* GaN, B_Ga defect, charge 0, C3v symmetry: HSE06 at r²SCAN's lattice average B–N bond length over 4 bonds to the defect B 1.667 Å